PBEsol run on In8Al [I4/mmm], (100) surface, 15.2 Å film (remark: doubtful) finished: DOS near EF (about ±0.2 eV) = 0.501 states/eV per atom
LDA run on Cs2IrCl4Br2 [I4/mmm], (101) surface, 11.9 Å film finished: DOS near EF (about ±0.2 eV) = 0.894 states/eV per atom, DOS spin polarization near EF = -67.75 %, maximum spin magnetic moment on a single atom = 0.636 Bohr magnetons